Simulation summary

[r2SCAN+rVV10] single Cu atom on freestanding 1H-WSe2 monolayer with an Se divacancy formed by removing the top and bottom Se atoms of one column, at the transition state for crossing the sheet: distance from the sheet's mid-plane = 0.00 Å, Bader charge of Cu = -0.59 e, Hirshfeld moment of Cu = 0.04 μB, net spin moment = 1 μB, shortest Cu-W distance = 2.22 Å, deformation energy of the sheet = 3.73 eV
[HSE06] LiIrGa2 [Fm-3m] (remark: not checked against measurements): ballistic conductance per area (across the (001) plane) = 0.900 ×10¹⁵ S/m², ballistic conductance per area (across the (110) plane) = 0.881 ×10¹⁵ S/m², ballistic conductance per area (across the (111) plane) = 0.892 ×10¹⁵ S/m², ballistic conductance per area (mean over all planes) = 0.892 ×10¹⁵ S/m²
[LAK on r2SCAN geometries] InGaZnO4 (amorphous), O atom (bonded to 2 Ga and 1 Zn; 3.56 Å from the defect) at interstitial H (charge -1; as H on metal; nearest metals Ga at 1.7 Å, Zn at 1.8 Å, Ga at 2.9 Å, Zn at 2.9 Å and Ga at 3.2 Å) (remark: such values missed their lab check; a learned potential made the glass; usually not the lowest form at this charge): quadrupole coupling C_Q of ¹⁷O = 4.14 MHz
[RPBE ΔSCF on r2SCAN+rVV10 geometries] RuAl(110) (clean surface), C atom (bonded to 3 H and S) of intact adsorbed MeSH, adsorption density 1.00 nm⁻² (remark: not checked against measurements; at best metastable, as a reacted form is lower): core-level C 1s binding-energy shift (relative to C bonded to 3 H and S in gaseous MeSH, after adding the adsorbate-free surface's work function) = -1.97 eV
[B2GP-PLYP-D3(BJ)//ωB97X-D3(BJ)] the gas-phase dissociative ionization e⁻ + GaH2(SMe) → GaH2⁺ + SMe + 2 e⁻ (remark: not checked against measurements): thermochemical threshold energy at 0 K = 10.51 eV
[r2SCAN] amorphous indium gallium zinc oxide with an atomic ratio of In:Ga:Zn = 3:1:1, Zn atom (neighbours O at 1.96, 1.99, 2.01 and 2.38 Å; H at 1.66 Å; nearest metal Ga at 2.94 Å; 1.66 Å from the defect) at an O vacancy holding one H (charge -1; as H on metal; the missing O was bonded to 2 In and 2 Zn; nearest metals Zn at 2.0 Å, In at 2.3 Å, In at 2.4 Å, Ga at 2.5 Å and Zn at 2.6 Å) (remark: not checked against measurements; a learned potential made the glass; it may ionize in a larger cell; metals trap two of the electrons, and in HSE06 such forms are almost never as stable as charge +1; without the cell's charged background, about 0.2 eV higher per unit of positive charge; with the core hole its sign may differ): initial-state Zn 1s binding-energy shift (relative to its element's mean in the defect-free film) = 0.23 eV, initial-state Zn 1s binding-energy shift (relative to the same atom without the defect) = 0.63 eV
[transition-state theory on ωB97M-V//r2SCAN+rVV10] hydroxylated ZrO2(-111) in the monoclinic phase, with 4.5 bridging OH/nm², HfCl4 adsorbed on a full inhibitor layer of butylphosphonic acid (bound by BuPO3H2 + OH* → PC4H10O3* + H2O; 4.5 per nm²), less one molecule per cell,, slab cell with a surface area of 1.33 nm² (remark: not checked against measurements; a better pose may have been missed; the reference layer relaxed to a lower form; with estimated vibrations): log10 of the rate constant of molecular desorption in s⁻¹ (150 °C) = 11.6, log10 of the rate constant of molecular desorption in s⁻¹ (250 °C) = 12.6
[ωB97M-V//ωB97X-D3(BJ)] gaseous c-C4F6, name: hexafluorocyclobutene: C 2p share of the orbital emptied by vertical ionization = 59 %, F 2p share of the orbital emptied by vertical ionization = 33 %, share of the orbital emptied by vertical ionization that lies outside the free atoms' occupied shells = 7 %, root-mean-square radius of the orbital emptied by vertical ionization = 1.5 Å
[r2SCAN ΔSCF on r2SCAN+rVV10 geometries] α-cristobalite SiO2(101) surface with 2.4 OSi(CH3)3 and 2.4 OH groups per nm², surface Si atom (bonded to O and 2 C, and to O of the adsorbate; 1.3 Å below the adsorbate-free surface's top heavy atom) beside reacted CO2 (turned into C2H3O2 (with CH3 from the slab, on Si)), adsorption density 0.61 nm⁻² (remark: its lab check passed, but had no case like this; one of several forms of this termination; other products may be lower): core-level Si 2p3/2 binding energy (from the vacuum level of the adsorbate-free surface, calibrated to one measured line) = 107.09 eV, core-level Si 2p3/2 binding-energy shift (relative to the substrate's own line) = -0.76 eV, initial-state part of the Si 2p3/2 shift (relative to the substrate's own line) = -0.58 eV, final-state (screening) part of the Si 2p3/2 shift (relative to the substrate's own line) = -0.18 eV
[RPBE//rev-vdW-DF2] the reaction CHCHCHC* → CCHCHC* + H* on Mo(110): activation barrier from the adsorbed reactant = 0.66 eV
[PBEsol] 4H-carborundum, migration of the Sb_Si–V_Si pair, path: the lowest for long-range travel within one plane, charge +1 (remark: a rival form or path lies close; not checked against measurements): migration volume (positive if pressure raises the barrier) = 10.6 Å³
[ωB97M-V//ωB97X-D3(BJ)] gas-phase dissociative ionization e⁻ + ZnEt2(NHMe2) → ZnEt2 + HNMe2⁺ + 2 e⁻ (remark: not checked against measurements): thermochemical threshold energy at 0 K = 8.64 eV
[r2SCAN + dilute-defect thermodynamics] AlPt [P213], off-stoichiometric, +0.2 at.% Pt (remark: this method missed its lab check on diffusion in compounds): effective activation energy at 300 °C of diffusion by the Al vacancy, formation plus migration = 1.92 eV, effective activation energy at 300 °C of diffusion by the Pt vacancy, formation plus migration = 4.73 eV, effective activation energy at 300 °C of diffusion by the Al antisite-vacancy pair, formation plus migration = 8.73 eV, effective activation energy at 300 °C of diffusion by the Pt antisite-vacancy pair, formation plus migration = 1.77 eV, effective activation energy at 300 °C of diffusion by the Al interstitial, formation plus migration = 6.02 eV, effective activation energy at 300 °C of diffusion by the Pt interstitial, formation plus migration = 4.31 eV
[PBEsol + dilute-defect thermodynamics] AlCu [C2/m], point defect V_Cu, Cu site, Wyckoff position 4i, nearest neighbor Al at 2.38 Å, β = 125° (remark: not checked against measurements): effective formation energy at low temperature (stoichiometric crystal) = 0.55 eV
[LAK + Boltzmann transport with a constant mean free path] GaPtCa [Pnma], r²SCAN geometry, b < a < c setting (remark: the same calculation in r2SCAN missed its lab check; the mean Hall coefficient's sign depends on the scattering that is assumed; so anisotropic that a polycrystal's value can lie far from the mean): ordinary weak-field Hall coefficient at 295 K (negative if electron-like) (field along a) = 1.14 ×10⁻¹⁰ m³/C, ordinary weak-field Hall coefficient at 295 K (negative if electron-like) (field along b) = -2.45 ×10⁻¹⁰ m³/C, ordinary weak-field Hall coefficient at 295 K (negative if electron-like) (field along c) = 0.846 ×10⁻¹⁰ m³/C, ordinary weak-field Hall coefficient at 295 K (negative if electron-like) (averaged over directions) = -0.155 ×10⁻¹⁰ m³/C
[r2SCAN+rVV10//rev-vdW-DF2] cyclo[C(C)CHCHCHCH]* + O* → cyclo[C(C)CCHCHCH]* + OH* on Ir(211) (remark: the same calculation in rev-vdW-DF2 missed its lab check; the barrier may be too low, as DFT didn't follow the whole path): activation barrier from the separately adsorbed reactants = 1.73 eV
[r2SCAN on r2SCAN+rVV10 geometries] bare Rh(111), Mo atom (bonded to 6 F, and to Rh of the surface) of intact adsorbed MoF6, coverage 1.01 per nm²: Bader charge of Mo (ground state) = 2.57 e, Bader charge of Mo (with the core hole, counting its charge) = 2.14 e, adsorbate's gain of Bader electrons with the core hole (which overstates the charge transfer) = 1.19
[HSE06-D3(BJ)//r2SCAN+rVV10] Si(100) (2×1) reconstructed surface with every dimer atom capped by one Cl, reaction Cl* + SiH4 → H* + SiH3Cl, slab cell with a surface area of 1.18 nm² (remark: r2SCAN+rVV10 missed its lab check on barriers): activation barrier (from the adsorbed state) = 1.53 eV, transition-state energy (relative to the separated reactants) = 1.36 eV
[r2SCAN+rVV10] hydroxylated wurtzite ZnO(0001) (5.6 bridging OH/nm²), C atom (bonded to 3 H and C) of intact adsorbed EtOH, adsorption density 0.92 nm⁻² (remark: the slab has an unscreened polarization field; at best metastable, as a reacted form is lower; a bond of the surface opens): shortest bond length C-H = 1.09 Å, longest bond length C-H = 1.10 Å, bond length C-C = 1.51 Å, height above the adsorbate-free surface's top heavy atom = 1.8 Å
[r2SCAN with HSE06 band edges] HfO2 (hafnium dioxide) [Pca21], point defect Al_Hf, chemical potentials referenced to the elemental phases (remark: not checked against measurements): formation energy with Fermi level in mid gap = 3.30 eV, most stable charge with Fermi level in mid gap = -1 e
[r2SCAN+rVV10] Si0.5Ge0.5(100) (2×1) reconstruction with one F on each atom of the dimers, etch step F(g) → F (on its neighbour Si), with the surface's Si-Si parted (the first reaction of F• near the Ge-Si dimer bond of (*Ge)2(*SiF)GeF), A = 1.22 nm² per surface cell (remark: a structure isn't fully relaxed; its electronic state is in doubt; one random arrangement of the alloy): zero-point correction to the reaction energy (from the separated reactants to the product) = 0.05 eV
[r2SCAN+rVV10] amorphous SiBCN with 8% H (modelled as Si28B24N54C8H10), reaction B-N + NH3 → B-NH2 + H-N of one molecule with one B-N bond, at one 1.45 Å bond picked as typical, with the attacked B bonded to 2 N and 1 C, and the leaving N to 1 B and 2 Si at angles of 104° and 116° to the bond (remark: this method missed its lab check on reaction energies; the glass is a bond-switching model; other bonds change too; this glass's gap and easiest reactions may be those of defects; the attacked bond doesn't fully break): free energy of reaction (each gas at 1 bar, 25 °C) = 0.84 eV, free energy of reaction (each gas at 1 bar, 400 °C) = 1.55 eV, free energy of reaction (each gas at 1 bar, 900 °C) = 2.45 eV
[harmonic transition-state theory on r2SCAN+rVV10//rev-vdW-DF2] the reaction CH3I* → CH3* + I* on Al/Sc-terminated Al3Sc(111) (remark: the same calculation in rev-vdW-DF2 missed its lab check on barriers): log10 of the forward rate constant in s⁻¹ (200 °C) = 6.8, log10 of the forward rate constant in s⁻¹ (300 °C) = 7.8, log10 of the forward rate constant in s⁻¹ (400 °C) = 8.5, log10 of the backward rate constant in s⁻¹ (300 °C, per site at unit coverages) = -6.4, log10 of the reaction probability per collision from the gas (300 °C) = -0.8
[r2SCAN] diamond-cubic Ge [Fd-3m], P on Ge's site next to interstitial F, at the measured lattice, charge 0 (remark: such values missed their lab check; one k-point can split like atoms by about 0.3 eV): initial-state Ge 2p binding-energy shift from the perfect crystal (mean over 3 atoms 6.2 Å from the defect's centre) = -0.16 eV